DFT results

At the PET-MAD level, the (100) surface of MgTa2O6 (P42/mnm) shows an adsorption energy of whole H2O by a learned potential, which relaxed the structures of -1.43 eV. At the PET-MAD level, the Mo3Si4(110) surface (I4/mmm, #139) shows an adsorption energy of whole H2O by a learned potential, which relaxed the structures of -0.97 eV. At the PET-MAD level, the (111) surface of Re2FeNi12Ir8B6 (Fm-3m) shows an adsorption energy of whole H2O by a learned potential, which relaxed the structures of -0.74 eV. According to PET-MAD, the (010) surface of CsSc3O5 (Cmcm) has an adsorption energy of whole H2O by a learned potential, which relaxed the structures of -1.01 eV. According to PET-MAD, the Pt3Ag2Au4(001) surface (Cm, #8) has an adsorption energy of whole H2O by a learned potential, which relaxed the structures of -0.24 eV. At the PET-MAD level, the Pd3Cu2Au4Sn(010) surface (Cmmm, #65) shows an adsorption energy of whole H2O by a learned potential, which relaxed the structures of -0.18 eV. According to PET-MAD, the Pd13Tl2(001) surface (Fmmm, #69) has an adsorption energy of whole H2O by a learned potential, which relaxed the structures of -0.47 eV. According to PET-MAD, the Rh2Ir2Cu(0001) surface (P-3m1, #164) has an adsorption energy of whole H2O by a learned potential, which relaxed the structures of -0.43 eV. According to PET-MAD, the (0001) surface of Co3GaGe2 (P6/mmm) has an adsorption energy of whole H2O by a learned potential, which relaxed the structures of -0.17 eV. According to PET-MAD, the TaAg6Al2(001) surface (I4/mmm, #139) has an adsorption energy of whole H2O by a learned potential, which relaxed the structures of -0.28 eV. According to PET-MAD, the (001) surface of PbBi25MnThTe7Se11S3 (P1) has an adsorption energy of whole H2O by a learned potential, which relaxed the structures of -0.12 eV. According to PET-MAD, the (110) surface of FeCoAlSi (F-43m) has an adsorption energy of whole H2O by a learned potential, which relaxed the structures of -0.54 eV.